Simulation summary

According to HSE12, XeC₂O₄F₂ in C2/m (-3% (100) biaxial strain) has a computed smallest direct gap of 5.361 eV.